DFT results

Compound	Space group	Case	Functional	Remark	E_form [eV]
MgSc2MoO6	R3	neutral vacant molybdenum site (VMo), 40-atom cell, from the pure elements	r²SCAN	-	1.6
Y6Ge3Se2Te	C2/m	neutral vacant selenium site (VSe), 36-atom cell, from the pure elements	GGA-PBEsol	-	4.5
WMo2VTe8	P3m1	neutral vacant tellurium site (Va_{Te}) (site 4 of 8), 36-atom cell, from the pure elements	LDA	doubtful: it includes the strain energy of another functional's geometry	2.3
ScIrBi	F-43m	neutral Ar interstitial, 24-atom cell, from the pure elements	HSE	doubtful: it includes the strain energy of another functional's geometry	4.3
FeNi6Ge	P4/mmm	neutral vacant nickel site (VNi) (next to 2 Fe, 2 Ge and 8 Ni), 32-atom cell, from the pure elements	r²SCAN	-	1.5
V3Cr3Mn2	Pmmm	neutral vacant vanadium site (Va_{V}) (site 3 of 3), 32-atom cell, from the pure elements	rev-vdW-DF2	doubtful: it includes the strain energy of another functional's geometry	3.8
Ba6Ag5Ga	C2/m	neutral vacant silver site (VAg) (site 3 of 3), 24-atom cell, from the pure elements	PET-OMat-S (machine-learned potential)	-	0.5
Rb5AuO2Po	P4/mmm	neutral vacant polonium site (VPo), 36-atom cell, from the pure elements	r²SCAN	-	3.8
Mg4RhNi	I422	neutral oxygen in an interstitial position (O_{i}), 24-atom cell, from the pure elements	GGA-PBEsol	-	-3.6
CrCo3	P63/mmc	neutral vacant cobalt site (VCo), 24-atom cell, Co-rich	r²SCAN	doubtful	-1.2
Ti3Nb3Ir2	R32	neutral antisite iridium on the titanium sublattice (IrTi), 32-atom cell, from the pure elements	HSE	doubtful: it includes the strain energy of another functional's geometry	-0.5
Ca3Pt6PdB2	C2/m	neutral B vacancy, 36-atom cell, from the pure elements	r2SCAN+SOC	doubtful: it includes the strain energy of another functional's geometry	1.1